[r2SCAN] orthorhombic ZrPd2Cu(121) surface (Pmmn, no. 59): work function φ = 4.25 eV
[RPBE] Ca3Bi2Te6 (R-3m), compare: mixture: RPBE equilibrium volume = 39.49 Å³ per atom, formation energy computed using the RPBE functional = -0.988 eV atom⁻¹